First-principles data

Calculations on CSb2Ti4 [I4/mmm] with DFT-PBEsol yield an elastic constant C33 of 283.2 GPa, an elastic constant C44 of 22.55 GPa, a Poisson's ratio (Hill) of 0.347, a vL (polycrystal) of 5.337 km/s, a polycrystalline shear wave velocity of 2.581 km/s and a θD from the mean sound velocity of 337.1 K.

With DFT-PBEsol, we obtain for MgLaPdSi2 [I-4m2] an elastic constant C33 of 181.9 GPa, an elastic constant C44 of 81.17 GPa, a Poisson's ratio (Hill) of 0.240, a vL (polycrystal) of 5.722 km/s, a polycrystalline shear wave velocity of 3.349 km/s and a θD from the mean sound velocity of 415.7 K.

Calculations on Nb2TaZr [P4/mmm] with DFT-PBEsol yield an elastic constant C33 of 191.7 GPa, an elastic constant C44 of 29.10 GPa and a Poisson's ratio (Hill) of 0.399.

With DFT-PBEsol, we obtain for Ag2Ca3Mg [P4/mmm] an elastic constant C33 of 41.88 GPa, an elastic constant C44 of 20.55 GPa, a Poisson's ratio (Hill) of 0.291, a vL (polycrystal) of 3.834 km/s, a polycrystalline shear wave velocity of 2.082 km/s and a θD from the mean sound velocity of 232.9 K.